First-principles data

1. PdMgTeO₆ [P-31c]: r2SCAN first-order pressure coefficient of the electronic gap 8.0 meV/GPa, calculated V(dE_g/dV) -0.98 eV, calculated V(∂E_g^dir/∂V) -0.96 eV, bulk modulus 122 GPa